Calculations on an Al atom (bonded to 1 Ga at 2.39 Å and 3 As at 2.46 to 2.47 Å; bonded to the added Ga; 3.5 Å into the Al0.25Ga0.75As from the interface) at Ga on As's site (charge -2; 5.0 Å into the Al0.25Ga0.75As from the interface) in a stack of fully strained Al0.25Ga0.75As on (001) GaAs with PBEsol ΔSCF on HSE06 geometries (remark: atoms' shifts narrowly missed their lab check; one small model of the interface; the alloy is an ordered stand-in; the frozen core made Al's shifts 12% off in test molecules) yield an Al 2p binding energy shift referenced to the average in the interior of defect-free Al0.25Ga0.75As of -1.13 eV, an initial-state component of the Al 2p binding-energy shift, referenced to the average peak position inside the pristine Al0.25Ga0.75As of -1.08 eV and a core-hole screening term in the aluminum 2p photoemission shift from the mean line inside the Al0.25Ga0.75As before the defect is introduced of -0.05 eV.
Calculations on B on Ga's site next to O on As's site in zinc-blende GaAs [F-43m] (charge 0, spin 1/2, about C3v symmetry, nucleus: B with 3 As at 2.06 Å, part of the defect and with the most spin) with r²SCAN on HSE06 geometries (remark: this charge is never the stable one) yield a ¹¹B nuclear quadrupole coupling eQV_zz/h of 0.13 MHz and an atomic spin population (Voronoi partitioning) of 0.597 electrons.
With r²SCAN+rVV10, we obtain for a C atom (in C5HF6O2; bonded to H and 2 C) of reacted hexafluoroacetylacetone (enol) (split into C5HF6O2 (on Hf) and H (on O)) on (001) facet of monoclinic-phase HfO2, fluorinated to 7.6 bridging F per nm² (adsorbed at an areal density of 0.95/nm²) (remark: one of several forms of this termination; the surface is metastable, as it has a lower form; other products may be lower) a d(C–H) of 1.08 Å, a minimum bond distance r_min(C–C) of 1.39 Å, a max. C-C bond distance of 1.40 Å and a z − z(top heavy atom of the adsorbate-free surface) of 2.5 Å.
Calculations on gaseous SeMe(NEt2) (name: (diethylamido)(methyl)selenium) with PBE0-D3(BJ)//ωB97X-D3(BJ) (remark: not checked against measurements; the ion is at best metastable) yield an ionization energy (adiabatic) of 6.99 eV.
With r2SCAN meta-GGA, we obtain for an O atom (bonded to 2 In and 1 Ga; 3.06 Å from the defect) at interstitial H (charge +1; as a hydroxyl; nearest metals In at 2.7 Å, Zn at 2.9 Å, In at 3.0 Å, Zn at 3.0 Å and In at 3.0 Å) in amorphous In-Ga-Zn oxide (In:Ga:Zn = 2:2:1) (remark: not checked against measurements; a learned potential made the glass; includes a lasting rearrangement of the glass; without the cell's charged background, about 0.2 eV higher per unit of positive charge; with the core hole its sign may differ) an initial-state O 1s core-level binding energy shift relative to the O average in the defect-free film of -0.29 eV and an initial-state contribution to the O 1s binding energy shift, referenced to the same atom with no defect present of -0.04 eV.
With LAK with a full core hole on r²SCAN geometries, we obtain for an O atom (neighbours Ga at 1.84 Å (which has 5 O), Zn at 1.99 Å (5 O), Zn at 2.06 Å (5 O), In at 2.11 Å (5 O)) in amorphous indium gallium zinc oxide with an atomic ratio of In:Ga:Zn = 5:1:6 (defect-free, melt-quenched sample 5, broadened by 1 eV, energy scale aligned to the experimental peak of ZnO) (remark: such values missed their lab check; a learned potential made the glass) an E_onset (O K-edge, σ = 0.25 Mb) of 532.30 eV, an intensity-weighted mean energy of the O K-edge absorption (528–548 eV) of 538.96 eV, an O K-edge XAS peak position (1st of 3 peaks) of 535.7 eV, a photon energy of O K-edge absorption peak 2 of 3 of 540.5 eV and an O K-edge XAS peak energy E_peak (3rd of 3) of 542.6 eV.
With ωB97X-D3(BJ), we obtain for the reactant complex (RC) for the abstraction TaCl5(g) + GeH3(g) → TaCl4(g) + GeH3Cl(g) (spin multiplicity 2) an entropy with respect to the infinitely separated reactants (298 K, 1 bar) of -133.0 J/(mol K), a tantalum–germanium interatomic distance for the additional bond joining the reactants of 2.93 Å, a Mayer bond order (MBO) of the additional Ta–Ge bond linking the reactants of 0.45, a sum of Hirshfeld atomic charges Σq over the fragment from reactant 1 of -0.13 e and a net spin population (α − β) on the first reactant moiety of 0.45.
Calculations on a Br interstitial in RhSi [Pnma] (most stable configuration, Br chemical potential from HBr (reactant) and H2 (product)) with PBEsol on rescaled r²SCAN geometries (remark: not checked against measurements; the lowest interstitial has a host atom off its site, which may take a high barrier to reach; the small cell strains the interstitial, raising its energy) yield a solution energy without ZPE correction of 6.19 eV and a heat of solution with the ZPE correction calculated in r2SCAN of 6.19 eV.
Calculations on Al,Gd-codoped polar orthorhombic (Pca2_1) Hf0.5Zr0.5O2 with Al on 3.12% and Gd on 3.12% of the cation sites and compensating vacancies on 1.56% of the O sites (stress-free, one Hf15Zr15AlGdO63 SQS, homogeneous ferroelectric reversal along the tetragonal-mediated path) with DFT (PBEsol) (remark: the same calculation in r2SCAN+rVV10 missed its lab check; real films switch at far lower fields) yield an intrinsic switching field from the maximum slope of the energy path, forward of 9.7 MV/cm and an intrinsic coercive field from max. dE/dP along the path, backward switching of 9.2 MV/cm.
Calculations on an orthorhombic (Pca2_1) Hf0.5Zr0.5O2(001) ferroelectric capacitor with N-terminated NbN(111) electrodes at zero bias (8 cation monolayers, chemically ordered, rocksalt NbN epitaxially strained to the ferroelectric, atomically sharp interfaces, monodomain, P referenced to the Fm-3m fluorite phase) with RPBE on r²SCAN+rVV10 geometries (remark: not checked against measurements; an electrode reconstructed) yield an E_z in the film (+z along the out-of-plane polarization) of 9.5 MV/cm.
With PBEsol on r²SCAN+rVV10 geometries, we obtain for anatase TiO2:Nd,Ta (1 Nd and 1 Ta at Ti sites, 16-formula-unit cell) (lowest-energy configuration found, zero stress, space group P1, axes of the ideal anatase cell with a ≤ b) (remark: not checked against measurements) a mean Ti Born charge Z* parallel to a of 6.23 e, a mean Born charge of titanium in the b direction of 6.26 e, an average Born effective charge of Ti along the c axis of 5.38 e, a mean Nd Born charge Z* parallel to a of 4.23 e, a mean Born charge of neodymium in the b direction of 4.45 e and an average Born effective charge of Nd along the c axis of 4.48 e.
With rev-vdW-DF2, we obtain for the surface reaction Ti(CH3)Cl3* → Ti(CH3)Cl2* + Cl* on aluminum-terminated Al3Ti(110) precovered with 3.6 CH3CH(CH2)CH3/nm² (lateral cell area: 1.4 nm²) (remark: this method missed its lab check on clean surfaces' barriers; the barrier may be too high, as the path starts above the reactants' lowest state; the clean surface was searched harder than the layer; DFT didn't follow the whole path; it binds differently on the clean surface) a transition-state destabilization relative to the clean surface, both energies referenced to the gas (positive = less stable) of 2.17 eV.
Calculations on a defect pair of a Ti substitutional on Ga and the O vacancy in β-Ga2O3 (with the Ga site 6-coordinated by O (⟨d⟩ = 2.00 Å) and the O site 3-coordinated by Ga (⟨d⟩ = 1.87 Å), net spin moment 0 μ_B at q = +1, 1 μ_B at q = 0) with HISS (remark: the pair isn't bound at some charges; this method missed its lab check) yield a transition level ε(+/0) measured from the VBM of 3.55 eV and a transition level ε(+/0) measured down from the CBM of 1.85 eV.
Calculations on an O atom (bonded to 1 Ga and 3 Zn; 3.48 Å from the defect) at an O vacancy holding two H (charge +2; as one H on metal and a hydroxyl; the missing O was bonded to 1 Ga and 3 Zn; nearest metals Zn at 1.7 Å, Zn at 2.0 Å, Zn at 2.9 Å, Ga at 3.0 Å and Zn at 3.1 Å) in amorphous Ga-Zn oxide (Ga:Zn = 1:2) with HSE06 on r²SCAN geometries (remark: such values missed their lab check; a learned potential made the glass; includes a lasting rearrangement of the glass) yield an electric quadrupole coupling constant C_Q of the O-17 nucleus of -3.05 MHz.
Calculations on an H atom (of a hydroxyl; nearest O at 0.997 and 1.67 Å; its O has Ga at 1.91 Å (which has 4 O), Ga at 1.94 Å (5 O)) at interstitial H (charge +1; as a hydroxyl; nearest metals Ga at 2.4 Å, Ga at 2.5 Å, Ga at 2.5 Å, Zn at 2.6 Å and In at 3.1 Å) in amorphous indium gallium zinc oxide with an atomic ratio of In:Ga:Zn = 1:3:2 with LAK on r²SCAN geometries (remark: such values missed their lab check, which had only other elements; a learned potential made the glass) yield a ²H quadrupole coupling constant C_Q of 0.195 MHz and an asymmetry parameter η of the electric field gradient tensor of 0.08.
Calculations on gaseous LaH(OiPr)2⁺ (doublet, rearranged, cation of: hydridodiisopropoxolanthanum) with ωB97X-D3(BJ) yield a ZPVE of 5.669 eV.
Calculations on an In atom (bonded to 6 O; 3.69 Å from the defect) at an O vacancy (charge 0; the missing O was bonded to 2 In, 1 Ga and 1 Zn; nearest metals In at 1.7 Å, Ga at 1.8 Å, Zn at 2.2 Å, In at 2.4 Å and In at 3.4 Å) in amorphous indium gallium zinc oxide with an atomic ratio of In:Ga:Zn = 3:2:1 with r2SCAN meta-GGA (remark: not checked against measurements; a learned potential made the glass; with the core hole its sign may differ) yield an initial-state In 1s core-level binding energy shift relative to the In average in the defect-free film of -0.39 eV and an initial-state contribution to the In 1s binding energy shift, referenced to the same atom with no defect present of -0.07 eV.
With HSE06 ΔSCF on r²SCAN+rVV10 geometries, we obtain for a surface O atom (bonded to Si, and to B of the adsorbate; 0.1 Å below the adsorbate-free surface's top heavy atom; one of 2 alike) beside the adsorbed product of the step O-H* + O-BCl2* → (O)2BCl* + HCl (earlier: BCl3 binds at O-H and loses Cl as HCl) on (101) surface of α-cristobalite SiO2 with a single-silanol density of 4.9 nm⁻² (adsorbed at an areal density of 0.61/nm²) (remark: its lab check passed, but had no case like this; the product may have lower forms) an O 1s core-level binding energy (CLBE, from the surface's pre-adsorption vacuum level, aligned to one measured peak) of 538.41 eV and an O 1s BE shift from the substrate signal of 0.46 eV.
With PBEsol on HSE06 geometries, we obtain for a defect pair of an Al substitutional on Si and a F substitutional on O in HfSiO4 [I4_1/amd] (charge +1, spin 1/2, about C1 symmetry, nucleus: O with 1 Si at 1.63 Å and 2 Hf at 2.11 to 2.32 Å, 2.79 Å from the atom with the most spin) an isotropic part of the ¹⁷O hyperfine tensor of -2.54 MHz, an anisotropic ¹⁷O hyperfine coupling constant b (A∥ = a + 2b) of -7.24 MHz, a ¹⁷O nuclear quadrupole coupling e²Qq/h of 2.30 MHz and an atomic spin population (Voronoi partitioning) of 0.045 electrons.
Calculations on ZrO2:Tb (12.5 cat%) in the monoclinic P21/c phase with compensating V_O on 3.12% of sites (fully relaxed Zr28Tb4O62 supercell, one special quasi-random structure) with r2SCAN meta-GGA yield an orientationally averaged static dielectric constant, clamped cell of 20.0, a lowest eigenvalue of the clamped static dielectric tensor of 17.2, an intermediate principal low-frequency dielectric constant at constant strain, ionic plus electronic of 20.6 and a highest principal component of the static clamped-strain permittivity of 22.2.
With HSE06 hybrid DFT, we obtain for a Pt substitutional on Zr in m-ZrO2 (total spin moment of 1 μB in the -3 charge state and 0 μB in the -4 charge state, with a metastable structure in the -3 charge state) (remark: it has rearranged away from the named sites; one charge is never the lowest (negative U); such barriers missed their lab check, and real ones can be far lower) a ΔE_b for electron capture, q = -3 (classical, from potential energy curves along the configuration coordinate) of 0.01 eV and an electron capture barrier from Marcus theory (initial charge state -3) of 0.02 eV.
Calculations on a surface S atom (bonded to 3 Zn, and to Mo of the adsorbate; 0.2 Å below the adsorbate-free surface's top heavy atom) beside intact adsorbed MoO2Cl2 on bare zinc-blende ZnS(110) (coverage 0.82 per nm²) with r²SCAN on r²SCAN+rVV10 geometries yield a Q_Bader of S (ground state) of -0.91 e and a Q_Bader of S (final state, incl. core-hole charge) of -0.60 e.
Calculations on gaseous ZnMe(hmds) (name: (bis(trimethylsilyl)amido)(methyl)zinc) with G0W0@ωB97X-D3(BJ)//ωB97X-D3(BJ) (remark: not checked against measurements) yield an IE of occupied level 8, numbered from the top with degenerate levels merged of 13.5 eV, an IE of occupied level 9, numbered from the top with degenerate levels merged of 13.6 eV, an IE of occupied level 10, numbered from the top with degenerate levels merged of 13.8 eV, an IE of occupied level 11, numbered from the top with degenerate levels merged of 14.0 eV, an IE of occupied level 12, numbered from the top with degenerate levels merged of 14.2 eV and an IE of occupied level 13, numbered from the top with degenerate levels merged of 14.5 eV.
With r2SCAN meta-GGA, we obtain for an In atom (neighbours O at 2.06, 2.12 and 2.28 Å; nearest metal Ga at 2.80 Å; 1.72 Å from the defect) at an O vacancy with one H 3.0 Å away (charge 0; as a hydroxyl; the missing O was bonded to 1 In and 2 Ga; the metals nearest to the vacant site are Ga at 1.4 Å, In at 1.7 Å, Ga at 1.7 Å, Ga at 3.3 Å and Ga at 3.4 Å) in amorphous indium gallium zinc oxide with an atomic ratio of In:Ga:Zn = 1:4:1 (remark: not checked against measurements; a learned potential made the glass; it may ionize in a larger cell; this method's Ga and In couplings were 30 to 70% too small in two measured radicals; the isotropic part lacks core polarization) a Fermi contact term for ¹¹⁵In of 3808 MHz, a weakest principal hyperfine coupling to the indium-115 nucleus of 3766 MHz, a principal ¹¹⁵In hyperfine coupling constant of intermediate magnitude of 3772 MHz and a ¹¹⁵In HFCC (largest-magnitude principal component) of 3885 MHz.
With r²SCAN on r²SCAN+rVV10 geometries, we obtain for a C atom (bonded to 3 H and Al; C-Al 2.00 Å; one of 2 alike) of intact adsorbed AlMe3 on AlN(10-10), with one NH2 on each top Al and one H on each top N (coverage 1.08 per nm²) a Q_Bader of C (ground state) of -0.63 e, a Q_Bader of C (final state, incl. core-hole charge) of -1.32 e and a screening electrons gained by the adsorbate with the core hole (Bader count, which overstates charge transfer) of 0.10.
Calculations on interstitial H (charge +1; 7.8 Å into the Si from the interface; nearest its centre are H at 0.0 Å, Si at 1.6 Å and Si at 1.6 Å) in a stack of SiO2/Si(110) interface with PBEsol on HSE06 geometries (remark: atoms' shifts narrowly missed their lab check; one small model of the interface) yield an initial-state Si 2p BE with the defect minus that without it, for one atom 4.1 Å from the defect center of 0.29 eV.
Calculations on subsurface interstitial N in stepped Ru(10-15) (weakest-bound N at 9.9 atoms/nm² (10/cell), most stable site at 2.15–4.3 Å depth, others still adsorbed) with rev-vdW-DF2 yield a lowest of three vibrational eigenfrequencies with only the N atom free to move of 451 cm^-1, an intermediate frequency among the three frozen-host vibrational modes of the nitrogen atom of 489 cm^-1 and a N local vibrational mode (LVM) frequency, highest of three, host frozen of 528 cm^-1.
Calculations on an O atom (bonded to 2 In and 2 Ga at 1.93 to 2.39 Å) in amorphous indium gallium zinc oxide with an atomic ratio of In:Ga:Zn = 2:3:1 (quenched, defect-free, sample ID 3) with LAK on r²SCAN geometries (remark: such values missed their lab check; a learned potential made the glass) yield an electric quadrupole coupling constant C_Q of the O-17 nucleus of 2.10 MHz.
Calculations on a Pd interstitial in Si (neutral charge state) with HSE06 (partly with r²SCAN force constants) + T-matrix and Boltzmann transport (remark: the same calculation in r2SCAN missed its lab check; rough, as an atom is too loosely held to be harmonic) yield a κ_ph (T = 300 K, n_def = 1 × 10¹⁷ cm⁻³) of 172 W/m·K, a phonon thermal conductivity at room temperature and a defect density of 1 × 10¹⁸ cm⁻³ of 164 W/m·K, a lattice heat conductivity for 1 × 10¹⁹ defects per cubic centimeter at room temperature of 133 W/m·K, a lattice heat conductivity for 1 × 10²⁰ defects per cubic centimetre at room temperature of 64.9 W/m·K and a k_L (300 K, defect conc. 1e21 cm⁻³) of 16.5 W/m·K.
With r²SCAN with half a core hole, we obtain for an O atom (of a hydroxyl; neighbours Ga at 1.96 Å (which has 4 O), Zn at 2.04 Å (5 O), In at 2.52 Å (6 O); H at 0.984 Å; 0.98 Å from the defect) at interstitial H (charge +1; as a hydroxyl; nearest metals Ga at 2.4 Å, Zn at 2.5 Å, In at 2.9 Å, Zn at 2.9 Å and Zn at 3.0 Å) in low-density a-InGaZnO4 (ρ = 5.24 g/cm³) (remark: such values missed their lab check; a learned potential made the glass; includes a lasting rearrangement of the glass) a chemical shift of the O K absorption edge onset vs. the same atom with the defect absent of 1.82 eV and a defect-induced shift of the same atom's O K-edge absorption centroid of 1.18 eV.
Calculations on the band of the antisymmetric Si-C stretch of CH3 bonded to Si (mixed with the rock of CH3 bonded to Si; one mode per cell) at the reacting site after the step SiMe3(NMe2) → SiMe3* + NMe2* on bare InP(110) (1.5 nm² cell) with DFT (PBEsol) (remark: not checked against measurements; the product may have lower forms; rough, from few k-points) yield a total in-plane IR intensity per cell (both components added) of 15 km/mol.
Calculations on B on Al's site at the As core of the perfect 60° dislocation in AlAs [F-43m] (Burgers vector 1/2⟨110⟩, line along ⟨110⟩, glide plane (111), core structure: glide set, with a 5/7 ring and a single period, one defect per 16.1 Å of line) with HSE06 on r²SCAN geometries (remark: not checked against measurements) yield an equilibrium charge state q at the dislocation core for E_F = E_VBM + E_g/2 of 0.00 e, a thermodynamically stable defect charge state in bulk, midgap Fermi level of 0.00 e and a charge transition level ε(+2/0) at the dislocation core, relative to the bulk VBM of 1.01 eV.